DFT results

Q: What does r2SCAN+rVV10 give for the etch step F2(g) → 2 F (near the surface, with no covalent bond to it), with none of the surface's bonds parted, where those two aren't free atoms, but lie 2.0 Å apart as the molecule's anion (the first reaction of F2 near the Si-N back bond of (*N)2SiF2; once the site has reacted with 1 HF; the site also has a dative bond to *NH2) on β-Si3N4(0001) with 6.0 NH2 and 6.0 NH per nm² (1.50 nm² cell) (remark: not checked against measurements; its electronic state is in doubt; the gas has taken charge in one state, which semilocal DFT tends to put too low)?
A: The reaction energy from the separated reactants to the product is -1.51 eV.

Task: estimate the optB88-vdW//rev-vdW-DF2 result for the reaction Ru(CH2CHCH2)2(cod)* → Ru(CH2CHCH2)(cod)* + CH2CHCH2* on Ru(0001) precovered with 1.9 CH2CHCH2 per nm² (1.59 nm² cell, cod: 1,5-cyclooctadiene) (remark: the same calculation in rev-vdW-DF2 missed its lab check on clean surfaces' barriers; the path may rise further; a lower path may have been missed; only an estimate, as no saddle converged).
Answer: transition-state energy relative to the adsorbed reactant 0.54 eV

Task: estimate the HSE result for near-interface trivalent silicon (two Si back bonds, one O back bond), HfO2 on Si(001) (0.6 Å into the Si from interface 2, the lower (001) face of Si against HfO2, total charge 0, reaction: Si-H + HF → Si-F + H2) (remark: one path at one site in one model; not checked against measurements).
Answer: forward barrier height 1.12 eV, back-reaction barrier, Eb,rev 2.33 eV and EFS − EIS -1.21 eV

Task: estimate the RPBE on rescaled r2SCAN geometries result for argon trapped by the tungsten vacancy in WN (tungsten mononitride) [Pm-3m] (3 W and 7 N around the Ar atom, N of the host moved out of lattice position) (remark: not checked against measurements; the lowest interstitial has a host atom off its site, which may take a high barrier to reach; in the undisturbed crystal it would dissolve less, bind to vacancies much more strongly and perhaps move faster; the small cell strains the interstitial, raising its energy).
Answer: interstitial Ar–vacancy binding energy without zero-point correction (positive = attractive) 5.56 eV and trapping energy of interstitial argon at the vacancy (positive if trapping is favourable, including r2SCAN zero-point energy) 5.56 eV

Task: estimate the ωB97M-V/SMD//B3LYP-D4 with no outer waters result for aqueous [Mn(C6H5O2)(H2O)4]⁺ (octahedral, sextet, ligand bound by 1 phenolic O and 1 phenolic OH, protonated at coordinated phenolic O; ligand, in any protonation state: catecholate).
Answer: Mn–O (ligand phenolic) Wiberg bond order 0.26, Wiberg bond order from Mn to the ligand's phenolic OH 0.11, lowest Wiberg index between manganese and an aqua ligand 0.14 and largest Mn–water Wiberg bond order 0.15

Task: estimate the LC-ωPBE-D3(BJ)/SMD//B3LYP-D4 result for neutral hydrolysis of the Si–O bond in the Ti silicate model cluster SiF3-OTi(OH)3 in water (3 additional explicit water molecules, pure water, associative pathway, not the lowest one found) (remark: this method missed its lab check; the metal has fewer neighbors than in many solids, so may react far more easily than its film; the metal may hold too few waters; forms with a further bridge, which can be much lower, were left out).
Answer: maximum Gibbs energy rise from the reactants or any minimum to a later transition state at 25 °C 55.9 kJ/mol

Task: estimate the r2SCAN+rVV10 result for the band of the bend of OH bonded to Si (mixed with the Si-O stretch of OH bonded to Si; 2 modes per cell) at the reacting site after the step O-H* + HfCl4 → O-HfCl3* + HCl on Si0.5Ge0.5(100) decorated with OH on each dimer's Si atom and H on its Ge atom, zigzag along the row (1.2 nm² supercell) (remark: one random arrangement of the alloy; the product may have lower forms).
Answer: lowest harmonic frequency in the band 787 cm-1 and highest harmonic normal-mode frequency within the band 797 cm-1

Task: estimate the GGA-PBEsol result for the band of the antisymmetric La-O stretch of O bonded to three La and Si (2 modes per cell) at the reacting site after the step SiMe3(NMe2) → SiMe3* + NMe2* on clean (0001) facet of hexagonal La2O3 (1.2 nm² supercell) (remark: not checked against measurements; the product may have lower forms; less sure, as it couples to atoms that were held).
Answer: integrated IR absorption intensity per cell, polarised along the surface normal 0.6 km/mol

Q: What does PW6B95-D3(BJ)//ωB97X-D3(BJ) give for GeH4 + (CH3)2NNH2 → GeH3NHN(CH3)2 + H2 (gas-phase protonolysis)?
A: The reaction enthalpy ΔHr (298 K) is 10.4 kJ/mol.

Task: estimate the r2SCAN+rVV10 result for a C atom (in C2H6N; bonded to 3 H and N; one of 4 alike) of the adsorbed product of the step Ti(NMe2)3* → Ti(NMe2)2* + NMe2* (earlier: Ti(NMe2)4 dissociates at its bond to NMe2) on adsorbate-free Mo (110) facet (0.89 nm⁻² coverage) (remark: the product may have lower forms).
Answer: d_min(C–H) 1.09 Å, max. C-H bond distance 1.10 Å, C–N bond length 1.47 Å and height above the topmost non-hydrogen atom of the adsorbate-free surface 2.9 Å

Q: What does rev-vdW-DF2 give for CH3N* dissociation to CH2N* + H* at the (111) surface of platinum?
A: The length of the breaking C-H bond in the transition state is 1.52 Å, the magnitude of the TS imaginary frequency with the slab atoms held fixed is 793 cm-1, the q_ads(TS), net Bader charge is -0.23 e and the change in forward activation energy on including zero-point energy is -0.16 eV.

Q: What does PBEsol on r2SCAN geometries give for vacancy-mediated migration of Os in AuAl2 (purple plague) [Fm-3m] (occupying the Al lattice site, associated with a missing Al atom) (remark: not checked against measurements)?
A: The vacancy–solute binding energy, positive for attraction is 1.72 eV.

Q: What does HSE06//r2SCAN+rVV10 give for Br-for-H exchanged 4H-SiC(000-1) (3.1 per nm²) starting from one H on every top C (surface unit cell of 0.98 nm²) (remark: on the hexagonally stacked one of this polytype's two terraces; r2SCAN+rVV10 missed its lab check on level shifts)?
A: The valence-band maximum (VBM) of the upper half-slab on the absolute vacuum scale is -5.65 eV and the vacuum-referenced CBM projected on the upper half of the slab is -2.24 eV.

Task: estimate the r²SCAN result for Ga on the P site in zinc-blende gallium phosphide [F-43m] (spin magnetic moments of 2 and 1 μB in charge states 0 and -1, respectively) (remark: the spin is unsure; such values missed their lab check).
Answer: reorganization energy in charge state 0, from the optimized geometry of charge state -1 0.20 eV, Huang–Rhys factor in charge state 0, starting from the geometry of charge state -1 10, effective vibrational quantum ħΩ at charge 0 along the generalized coordinate Q between charge states 0 and -1 19 meV, reorganization energy in charge state -1, from the optimized geometry of charge state 0 0.24 eV, Huang–Rhys factor in charge state -1, starting from the geometry of charge state 0 11 and effective vibrational quantum ħΩ at charge -1 along the generalized coordinate Q between charge states 0 and -1 21 meV

Task: estimate the HSE06-D3(BJ)//r2SCAN+rVV10 with a ωB97M-V cluster correction result for the etch step (*Ge)SiBr3 + HCl(g) → *GeH + SiBr3Cl(g) (HCl breaking the last Si-Ge back bond) on Ge(111), with one H on each top Ge atom (1.25 nm² cell) (remark: r2SCAN+rVV10 missed its lab check on barriers).
Answer: energy barrier from the adsorbed reactants to the transition state 2.40 eV, relative TS energy (separated reactants = 0) 2.17 eV, reverse barrier from the adsorbed products 2.67 eV and ΔE_overall (maximum of later-state minus earlier-state energy, incl. desorption) 2.40 eV

Q: What does HSE give for Si_db + H (site back-bonded to three Si) near the interface of a HfSiO4 film on a Si(001) substrate (interface 2 (lower Si(001) face in contact with HfSiO4), 0.6 Å into the Si) (remark: one site in one model; a lower structure may be missing; this method missed its lab check)?
A: The passivation energy E_pass vs. molecular H2 (EF = Ev + Eg/2 of Si, exothermic if negative) is -1.19 eV.

Task: estimate the r²SCAN result for NbAl3 [I4/mmm] (D022 structure, in tension along [001], other stresses relaxed) (remark: past the first instability in r2SCAN).
Answer: true stress at 17.5% elongation 30.5 GPa, true stress at 20% elongation 31.8 GPa, true stress at 22.5% elongation 32.5 GPa, true stress at 25% elongation 32.7 GPa, true stress at 27.5% elongation 32.4 GPa and true stress at 30% elongation 31.8 GPa

Task: estimate the harmonic transition-state theory on optB88-vdW//rev-vdW-DF2 result for the reaction Al(iPr-amd)* → Al* + iPr-amd* on Al-terminated NiAl(100) (iPr-amd: N,N'-diisopropylacetamidinate) (remark: the same calculation in rev-vdW-DF2 missed its lab check on barriers).
Answer: 200 °C forward rate constant, log10(k/s⁻¹) 6.1, 300 °C forward rate constant, log10(k/s⁻¹) 7.4, 400 °C forward rate constant, log10(k/s⁻¹) 8.3 and common logarithm of the rate constant of the back reaction in s⁻¹ per site, at 300 °C and unit coverages 0.8

Task: estimate the harmonic transition-state theory on rev-vdW-DF2 result for the reaction Al(EtCp)(CH3)* → Al(CH3)* + (EtCp)* on Al-terminated Ni2Al3(10-11) (remark: this method missed its lab check on barriers).
Answer: common logarithm of the rate constant of the back reaction in s⁻¹ per site, at 300 °C and unit coverages 3.3

Q: What does optB86b-vdW on r2SCAN geometries give for Os substituting for B in HfB2 (hafnium diboride) [P6/mmm] (element-rich limits at μi = μi(pure element) or where a vacancy formation energy reaches zero, other compounds neglected) (remark: not checked against measurements; may not be converged with the cell's size)?
A: The solution energy of Os under Hf-rich conditions, relative to bulk Os is 5.34 eV and the solution energy of Os under B-rich conditions, relative to bulk Os is 6.90 eV.

Task: estimate the GGA-PBEsol result for monoclinic P21/c Hf0.75Zr0.25O2 with 6.25% cation-site Mg doping and 3.12% of O sites vacant for charge compensation (zero pressure, one Hf23Zr7Mg2O62 SQS) (remark: not checked against measurements).
Answer: energy above the polar orthorhombic phase (Pca2_1) -58.7 meV per formula unit

Q: What does r2SCAN on HSE06 geometries give for a pair made of substitutional Au and Fe in an interstitial position in silicon-I (charge 0, spin 3/2, about Cs symmetry, nucleus: Si with 4 Si at 2.34 to 2.35 Å, 4.74 Å from the atom with the most spin, mean of 2 alike)?
A: The ∫(ρ↑ − ρ↓) dV over the atom's Voronoi cell is 0.026 electrons.

Q: What does RPBE//rev-vdW-DF2 give for MoCl4 on Si-terminated tetragonal MoSi2(112) with 5.6 preadsorbed I atoms per nm² (1.24 nm² surface supercell) (remark: the same calculation in rev-vdW-DF2 missed its lab check on clean surfaces; the surface itself rearranges; the layer rearranges into a higher form than its reference, and a lower one may exist; the search may have missed a lower arrangement of the layer)?
A: The adsorbate binding energy (negative = attractive) is 2.20 eV.

Q: What does r2SCAN+rVV10//rev-vdW-DF2 give for the reaction AlH3(N(CH3)3)* → AlH2(N(CH3)3)* + H* on Al/Rh-terminated RhAl(110) precovered with 15.8 Rh per nm² (1.01 nm² cell) (remark: the same calculation in rev-vdW-DF2 missed its lab check on clean surfaces' barriers; an adsorbed state may be short-lived; it may split as it lands)?
A: The transition-state energy relative to the adsorbed reactant is 0.04 eV.